First-principles data

1. BaSrCa2Bi2O (I4mm, tetragonal), fixed BaSrCa2Sb2O cell: PBEsol CBM effective mass 0.11 mₑ
2. delafossite copper indium oxide (R-3m, rhombohedral), under +1.12% shear between [0001] and [11-20]: PBEsol CBM effective mass 0.50 mₑ
3. Mg2Pb3S4Se (Imm2): r²SCAN CBM effective mass 0.86 mₑ
4. MgGeO3 (P21/m): rev-vdW-DF2 CBM effective mass 0.37 mₑ
5. Sr4SeTe3 (Cmmm, orthorhombic), +2.4% [100] uniaxial strain: HSE06 (remark: doubtful) CBM effective mass 0.35 mₑ
6. K2TiBr4I2 (C2/m, monoclinic), P = 6 GPa: SCAN (remark: doubtful) CBM effective mass 1.19 mₑ
7. Mg2LuBiO6 (R3, rhombohedral): r²SCAN CBM effective mass 0.47 mₑ
8. Cu2SiSe3 (P2_1/c, monoclinic): PBEsol CBM effective mass 0.12 mₑ